| Formula | Symmetry | Theory | Magnetic moment [μB/atom] |
|---|---|---|---|
| Sr2Mn2N3 | C2/c | PBE | 0.00 |
| TlLaSe2 | Fd-3m | r2SCAN+rVV10 | 0.00 |
| BaCu2SnSe4 | Ama2 | HSEsol | 0.00 |
| Ac2NiO4 | P4/nmm | r2SCAN+U+rVV10 | 0.00 |